Calculated properties

Q: What does DFT-PBE give for In3Na5O4 (space group Cmmm) (at 5 GPa)?
A: The density of states within about 0.4 eV of the Fermi level is 0.258 states/eV per atom.

Task: estimate the DFT-PBE result for CrGeTe2 (space group Pnnm) (-0.8% biaxial strain parallel to (001)).
Answer: net magnetic moment 1.00 μB per atom

Task: estimate the PW91 result for intermetallic PtCu3Sn4 (space group P2/m).
Answer: density of states within about 0.2 eV of the Fermi level 0.360 states/eV per atom

Q: What does PBE+rVV10L give for an isolated sheet of ZrHf3S8 (zirconium hafnium sulfide)?
A: The ionization potential is 6.43 eV.

Task: estimate the PET-OMat-S+D3(BJ) (machine-learned potential) result for NbCoSn (space group F-43m) (-0.75% biaxial strain in the (001) plane).
Answer: energy relative to the unstrained cell 2.070 meV/atom and mean in-plane stress, positive in tension -2.575 GPa

Task: estimate the PET-MAD-S 1.6 (machine-learned potential) result for VNbCB (space group R3m) (+1% strain applied along the [0001] axis).
Answer: energy relative to the unstrained cell 1.279 meV/atom and uniaxial stress, positive in tension 3.859 GPa

Q: What does MACE-MPA-0 (machine-learned potential) give for LaSi2NbO8 (space group I-4m2)?
A: The bulk modulus is 162 GPa.

Q: What does optB88-vdW give for InGe2TaTe8 (space group Cm) (+0.75% strain applied along the [010] axis)?
A: The density of states within about 0.4 eV of the Fermi level is 0.332 states/eV per atom.